According to r²SCAN+U, monoclinic AlCrO<sub>8</sub>W<sub>2</sub> [P2/c] has a maximum spin moment within an atomic sphere of 2.44 μ_B and an energy of the lowest competing magnetic order relative to the lowest altermagnetic order of -12 meV per magnetic atom.
According to r²SCAN+U, monoclinic Cr<sub>3</sub>GaLi<sub>4</sub>O<sub>8</sub> [P2/m] has a maximum spin moment within an atomic sphere of 2.43 μ_B.
According to DFT-r2SCAN, NiTeSe2 [P1] has a maximum spin moment within an atomic sphere of 0.71 μ_B.
At the DFT-r2SCAN level, orthorhombic CCo<sub>2</sub>La<sub>2</sub>Si [Immm] shows a maximum spin moment within an atomic sphere of 0.66 μ_B.
According to DFT-r2SCAN, monoclinic CrIr<sub>4</sub>Ru [C2/m] has a maximum spin moment within an atomic sphere of 2.39 μ_B.
At the DFT-r2SCAN level, orthorhombic LuNpOP [Pmc2<sub>1</sub>] shows a maximum spin moment within an atomic sphere of 3.34 μ_B and an energy of the lowest competing magnetic order relative to the lowest altermagnetic order of -75 meV per magnetic atom.
At the DFT-r2SCAN level, Y7Fe4C9 [C2/m] shows a maximum spin moment within an atomic sphere of 1.72 μ_B.
According to r²SCAN+U, monoclinic MnO<sub>5</sub>Zn<sub>4</sub> [Cm] has a maximum spin moment within an atomic sphere of 4.00 μ_B.